Simulation summary

| Crystal | Symmetry | Case | Method | Remark | Computed bandgap energy [eV] | observed |
|---|---|---|---|---|---|---|
| Y$_{2}$ZnIn | - | thin film exposing the (110) face, thickness of about 10 Å, with substitution of the outermost In by Pb | DFT-PBEsol | - | 0.0 | - |
| Ta$_{2}$RuN$_{3}$(10$\bar{1}$0) slab | P$\bar{6}$2m, no. 189 | d$_{slab}$ = 13.3 Å | DFT-PBEsol | - | 0.0 | - |
| NaRhS$_{2}$ | P$\bar{3}$m1, no. 164 | - | DFT-r2SCAN | - | 1.2 | - |
| Au$_{3}$SnSb$_{2}$ | I4/mmm, no. 139 | - | DFT-r2SCAN | - | 0.0 | - |
| Cr$_{2}$Al$_{3}$ | P4$_{1}$32, no. 213 | - | HSE12s | - | 0.0 | - |
| RaPbTeO$_{6}$(11$\bar{2}$0) slab | P312, no. 149 | d$_{slab}$ = 8.3 Å | HSE12s | - | 3.4 | - |
| AsSeCl | P2$_{1}$/m, no. 11 | - | evGW0@r²SCAN | - | 1.7 | - |
| MgAg$_{2}$SiTe$_{4}$(100) slab | I$\bar{4}$2m, no. 121 | d$_{slab}$ = 9.4 Å | DFT-PBEsol | doubtful: the cells may differ in a second way, such as a distortion that only some of them made, so their differences needn't come from the stated change | 0.5 | - |
| PbSe | P63/mmc | (10-10) surface, 10.9 Å film | DFT-HSE06 | - | 0.7 | bulk PbSe (phase not stated): band gap 0.27 eV (bulk) |
| YIrGe(010) slab | Pnma, no. 62 | d$_{slab}$ = 6.4 Å | HISS | - | 0.0 | - |
| Pt$_{2}$PdTe$_{6}$(10$\bar{1}$0) slab | P$\bar{3}$1m, no. 162 | d$_{slab}$ = 12.1 Å | TM | - | 0.0 | - |
| YCo$_{2}$Ge$_{2}$(100) slab | I4/mmm, no. 139 | d$_{slab}$ = 5.8 Å | r²SCAN+rVV10 | - | 0.0 | - |
| ZrIrPdAl | F-43m | (110) surface, 4.5 Å film | DFT-PBEsol | - | 0.0 | - |
| AgCu(001) slab | P4/nmm, no. 129 | d$_{slab}$ = 14.0 Å | HISS | - | 0.0 | - |
| Ru$_{2}$Cu$_{7}$PtAl$_{4}$ | Amm2, no. 38 | - | DFT-HSE06 | - | 0.0 | - |
| Ta5Ga3 | - | (100) film, about 10 Å thick, with Ge for the outermost Ga | DFT-HSE06 | - | 0.0 | - |
| BaCu$_{2}$Si(10$\bar{1}$0) slab | P6$_{3}$/mmc, no. 194 | d$_{slab}$ = 10.7 Å | optB88-vdW | - | 0.0 | - |
| RbCuO$_{2}$(100) slab | C2/c, no. 15 | d$_{slab}$ = 9.6 Å | DFT-HSE06 | - | 2.1 | - |
| SnSe$_{3}$(100) slab | P2$_{1}$/m, no. 11 | d$_{slab}$ = 11.2 Å | DFT-HSE06 | - | 0.5 | - |
| Mg$_{2}$AgInSe$_{4}$ | Cm, no. 8 | - | DFT-HSE06 | - | 1.1 | - |
| RhPt | R$\bar{3}$m, no. 166 | - | DFT-PBEsol | - | 0.0 | - |
| RhPtPd$_{4}$ | C2/m, no. 12 | - | DFT-PBEsol | - | 0.0 | - |
| Heusler TiPd$_{2}$Al | Fm$\bar{3}$m, no. 225 | - | DFT-HSE06 | - | 0.0 | - |
| LaPTe(010) slab | Pnma, no. 62 | d$_{slab}$ = 4.0 Å | DFT-HSE06 | - | 1.2 | - |
| Zr$_{2}$TaGe$_{6}$(001) slab | C222, no. 21 | d$_{slab}$ = 6.9 Å | DFT-r2SCAN | - | 0.0 | - |
| InGaTe(11$\bar{2}$0) slab | P3m1, no. 156 | d$_{slab}$ = 10.4 Å | WC | - | 0.0 | - |
| WRu2 | I41/amd | (001) surface, 11.7 Å film | DFT-HSE06 | - | 0.0 | - |
| AgZnGa | P3m1 | (11-20) surface, 4.4 Å film | DFT-HSE06 | - | 0.0 | - |
| CaIn$_{2}$Ir$_{4}$Ge$_{4}$ | I$\bar{4}$2m, no. 121 | - | DFT-HSE06 | - | 0.3 | - |
| Mo$_{3}$S$_{3}$SeTe$_{2}$ | Cm, no. 8 | nanosheet, 1 ML | HSE12s | - | 1.8 | - |
| Sc$_{2}$RuGeSi(010) slab | C2/m, no. 12 | d$_{slab}$ = 8.1 Å | DFT-HSE06 | - | 0.0 | - |
| K$_{2}$BC$_{3}$N$_{3}$(010) slab | Fdd2, no. 43 | d$_{slab}$ = 10.0 Å | DFT-HSE06 | - | 3.2 | - |